Computed values

With PET-OMat-S (machine-learned potential), we obtain for YSc2GaN4 [#65] (-0.8% equibiaxial strain in (001)) a strain energy of 1.782 meV per atom and an average of the two in-plane principal stresses (tension taken as positive) of -2.980 GPa. Calculations on MgB [#166] with r2SCAN meta-GGA yield a resistivity ρ at 300 K of 5.8 μΩ-cm. With DFT (PBEsol), we obtain for MgZnO2 [P63mc] a lowest zone-center optical phonon frequency (negative if imaginary) of 77.72 cm-1, an average lattice thermal conductivity at room temperature of 36.21 W/m-K, a phonon thermal conductivity perpendicular to the c-axis at room temperature of 42.25 W/m-K, a c-axis lattice thermal conductivity at room temperature of 24.13 W/m-K and a mean phonon thermal conductivity κph at room temperature, excluding phonon-isotope scattering of 39.30 W/m-K. Calculations on Ga2Al2P3Sb [Cm] with GFN1-xTB (tight binding) yield a bulk modulus B of 69 GPa. Calculations on ordered In0.25Ga0.75P0.25Sb0.5As0.25 [#25] with WC yield a computed band gap Eg of 0.00 eV. Calculations on MgHg2Zn3S6 [P3m1] with r2SCAN+D3(BJ)-ATM yield a direction-averaged hole mass mh (harmonic mean) of 0.508 m₀. Calculations on Ba2LiAuAs2 [#187] (-1% equibiaxial strain in (10-10)) with vdW-DF3-opt2 yield an electronic density of states near the Fermi level (within about 0.2 eV) of 0.025 states/eV per atom. Calculations on V2WTa2 [#166] with DFT (PBEsol) yield an atomic volume of 15.3 Å3/atom. With DFT-LDA, we obtain for MnReIr10 [#12] a net spin moment of 0.17 μ_B/atom. Calculations on ordered Mg0.75Zn0.25O [#25] (-1.5% equibiaxial strain in (001)) with DFT (PBEsol) (remark: without LO-TO splitting) yield an ω_max(Γ) of 556 cm-1. Calculations on LiAg3I4 [#121] with PBEsol+D3 yield a formation energy of -0.64 eV atom⁻¹. Calculations on La2Tl2SSe3 [P3m1] with r2SCAN meta-GGA yield a formation energy of -1.69 eV atom⁻¹.